Within r2SCAN, rhombohedral perovskite LaCuO3(11-20) (top layer 2 O, then O) is found to have a workfunction of 5.8 eV.
The (10-11) surface of TmMn2 in P63/mmc (ending in half a plane of Mn over Tm) was studied in r2SCAN, where its workfunction equals 2.9 eV.
Within r2SCAN, Ca2RhAl3(10-11) in P63/mmc (top layer a half layer of Al, then Rh) is found to have a workfunction of 3.4 eV.
YSc6Zr(10-10) in P-6m2 (top layer 2 Sc, then YSc) was studied in r2SCAN, where its workfunction equals 3.6 eV.